Simulation summary

Y2BiSbTe6 (space group Pm) by DFT-LDA -> m_h* (harmonic average over directions) 0.377 mₑ